Calculations on Sn8TeSe7 (Cm) with SOGGA yield a direction-averaged hole mass mh (harmonic mean) of 0.362 m₀.
Calculations on rhombohedral Ga2Y2Sc3N7 (R3m) (-1.2% (0001) biaxial strain) with r2SCAN yield an electron effective mass m* of 0.38 m₀.
Calculations on tetragonal BiZnCaSb (I4/mmm) with PBEsol yield an elastic stiffness c33 of 45.09 GPa, an elastic stiffness c44 of 19.04 GPa, a polycrystalline Poisson's ratio ν (Hill average) of 0.298, a speed of sound (longitudinal, polycrystalline) of 3.143 km/s, a polycrystalline transverse sound velocity of 1.685 km/s and a Debye temperature from elastic constants of 190.3 K.
With rSCAN, we obtain for cubic Bi4PbCd3Cu4 (P-43m) an electronic DOS in a window of about ±0.4 eV centered on the Fermi energy of 0.332 states/eV per atom.